With rev-vdW-DF2, we obtain for the band of the Si-O stretch of OH bonded to Si (mixed with the motion of the slab's own bonds; 2 modes per cell) at the reacting site before the step O-HfBr3* + NH3 → O-HfBr2(NH2)* + HBr (earlier: HfBr4 binds at O-H and loses Br as HBr) on α-cristobalite SiO2(101) with 4.9 single silanols per nm² (1.6 nm² cell) (remark: not checked against measurements) an infrared intensity (per cell, field normal to the surface) of 6.0 km/mol.